At the HSE level, rhombohedral Mg₂ZrPbO₆ (R3) (+1% biaxial strain in the (0001) plane) shows a lattice constant a of 5.376 Å, a c-axis length of 14.19 Å, a ρ_calc of 6.214 g/cm³, an average nearest-neighbour interatomic distance of 2.061 Å, a minimum first-shell distance around Mg of 2.060 Å and a longest Mg bond length in the first coordination shell of 2.204 Å.